1. gaseous Nb(NtBu)H2, name: (tert-butylimido)dihydridoniobium: G0W0@ωB97X-D3(BJ)//ωB97X-D3(BJ) (remark: not checked against measurements) EB of occupied level 13 (numbered from the HOMO, degenerate levels grouped) 22.3 eV, EB of occupied level 14 (numbered from the HOMO, degenerate levels grouped) 22.7 eV, EB of occupied level 15 (numbered from the HOMO, degenerate levels grouped) 26.6 eV
2. gaseous MoO2I, name: iododioxomolybdenum: G0W0@ωB97X-D3(BJ)//ωB97X-D3(BJ) (remark: not checked against measurements) EB of occupied level 13 (numbered from the HOMO, degenerate levels grouped) 28.6 eV
3. gaseous NiI2, name: nickel diiodide: G0W0@ωB97X-D3(BJ)//ωB97X-D3(BJ) (remark: not checked against measurements) EB of occupied level 13 (numbered from the HOMO, degenerate levels grouped) 21.2 eV, EB of occupied level 14 (numbered from the HOMO, degenerate levels grouped) 21.4 eV